Calculations on Mg on Zr's site in monoclinic ZrO2 [P21/c] (charge 0) with r²SCAN (remark: such values missed their lab check, which had only other elements) yield an initial-state ΔBE(Zr 3d) vs. defect-free crystal (single atom at r = 3.7 Å from defect center) of 0.02 eV and an initial-state ΔBE(Zr 3d) vs. defect-free crystal (single atom at r = 3.8 Å from defect center) of -0.20 eV.

With r²SCAN, we obtain for a complex of N incorporated on the O sublattice and C incorporated on the O sublattice in hafnium zirconium oxide HfZrO4 [Pc] (polar orthorhombic polymorph, Hf/Zr ordered on alternate (001) planes, net charge +1, on O sites with coordination shells [2 Hf at 2.12–2.24 Å + 2 Zr at 2.15–2.26 Å] and [2 Hf at 2.13–2.25 Å + 2 Zr at 2.13–2.26 Å]) (remark: such values missed their lab check, which had only other elements) an initial-state ΔEB(Zr 3d), defective minus perfect crystal, for a single atom 2.1 Å from the defect centre (lower signed value of 2 site types there) of -0.87 eV, an initial-state ΔEB(Zr 3d) w.r.t. perfect crystal (one atom at r = 2.1 Å from defect center, higher-valued of 2 site types at this r) of -0.50 eV, an initial-state ΔBE(Hf 4f) vs. defect-free crystal (single atom at r = 3.0 Å from defect center) of 0.40 eV, an initial-state ΔEB(Hf 4f), defective minus perfect crystal, for a single atom 3.1 Å from the defect centre (lower signed value of 2 site types there) of 0.11 eV and an initial-state ΔEB(Hf 4f) w.r.t. perfect crystal (one atom at r = 3.1 Å from defect center, higher-valued of 2 site types at this r) of 0.31 eV.